r²SCAN+rVV10 with HSE06 band edges predicts that Ni(001) on MgWO4(010) (wolframite structure) has a Φ<sub>Bn</sub> of 0.731 eV.

r²SCAN+rVV10 predicts that Al(100)/AlGaN<sub>2</sub>(010) [wurtzite (10-10)], coincidence cell 4 (remark: this method failed a lab check: work of separation) has a W<sub>sep</sub> of 2.16 J m⁻².

r²SCAN+rVV10 with HSE06 band edges predicts that Ba<sub>5</sub>Ta<sub>4</sub>O<sub>15</sub>(0001) with a MgCl<sub>2</sub>(0001) overlayer has a valence band lineup (MgCl<sub>2</sub> measured from Ba<sub>5</sub>Ta<sub>4</sub>O<sub>15</sub>) of -3.02 eV and a conduction band lineup (MgCl<sub>2</sub> measured from Ba<sub>5</sub>Ta<sub>4</sub>O<sub>15</sub>) of -0.362 eV.

DFT-PBEsol gives the (010) surface of orthorhombic Ti<sub>3</sub>P (Pnma, no. 62) a surface formation energy of 2.29 J m⁻².

r²SCAN+rVV10 gives PbF<sub>2</sub>(110)/KSmS<sub>2</sub>(10-14), coincidence cell 2 a W<sub>sep</sub> of 0.759 J m⁻², a shortest nearest-neighbor distance across the interface of 2.31 Å and an interface dipole of -0.357 eV.

r²SCAN+rVV10 predicts that Pt<sub>2</sub>Si(112)/SnO<sub>2</sub>(100) (remark: this method failed a lab check: work of separation) has a W<sub>sep</sub> of 1.43 J m⁻².

r²SCAN with HSE06 band edges predicts that Nb<sub>5</sub>Si<sub>3</sub> in contact with Si(001) has a Φ<sub>Bn</sub> of 0.421 eV and a Φ<sub>Bp</sub> of 0.698 eV.

DFT-r2SCAN gives CrTi on an a-HfO<sub>2</sub> substrate (remark: a learned potential made the glass) a work function Φ of the detached electrode of 3.56 eV and an unrelaxed work of adhesion of 3.69 J m⁻².

DFT-PBEsol gives triclinic Hf<sub>2</sub>BiYO<sub>8</sub> (P-1, no. 2) a formation energy from the elements of -2.81 eV atom⁻¹.

r²SCAN+rVV10 predicts that MgBr<sub>2</sub>(0001)/InGaO<sub>3</sub>(10-10), coincidence cell 3 has a W<sub>sep</sub> of 0.258 J m⁻², a shortest nearest-neighbor distance across the interface of 3.17 Å and an interface dipole of -0.324 eV.

DFT-r2SCAN predicts that monoclinic ScBiCa<sub>2</sub>O<sub>6</sub> (P2<sub>1</sub>/c, no. 14) has an atomic volume of 12.9 Å³/atom.

a dielectric-dependent hybrid with spin–orbit coupling predicts that the β-Al<sub>0.25</sub>In<sub>0.5</sub>Ga<sub>1.25</sub>O<sub>3</sub>/β-AlIn<sub>0.5</sub>Ga<sub>0.5</sub>O<sub>3</sub> interface on a (−201) β-Al<sub>0.5</sub>In<sub>0.5</sub>GaO<sub>3</sub> substrate has a conduction band lineup (β-AlIn<sub>0.5</sub>Ga<sub>0.5</sub>O<sub>3</sub> measured from β-Al<sub>0.25</sub>In<sub>0.5</sub>Ga<sub>1.25</sub>O<sub>3</sub>) of 0.309 eV, a calculated E<sub>g</sub>(β-Al<sub>0.25</sub>In<sub>0.5</sub>Ga<sub>1.25</sub>O<sub>3</sub>) of 4.60 eV and a calculated E<sub>g</sub>(β-AlIn<sub>0.5</sub>Ga<sub>0.5</sub>O<sub>3</sub>) of 5.11 eV.